Calculated properties

Compound; Symmetry; Case; Method; Quadrupole coupling eQVzz/h of ⁶⁹Ga [MHz]; Net spin on the atom (in its Voronoi cell) [electrons]
wurtzite GaN; P6_3mc; Ca–Al defect pair (Ca_{Ga}–Al_{Ga}), charge +1, spin 1, about C1 symmetry, nucleus: Ga with 4 N at 1.92 to 1.96 Å, 1.96 Å from the atom with the most spin, mean of 2 alike; r2SCAN on HSE06 geometries; 16.9; -0.007